Simulation summary

Formula, Space group, Functional, Remark, Result
tetragonal N5 Nd1 Pr4, "I4, no. 79", r2SCAN, 4f levels left out, theoretical energy gap 0.18 eV
trigonal Mg1 Pd3 Y2, "P-3m1, no. 164", r2SCAN, -, interband ε2 averaged over 800–2500 nm 35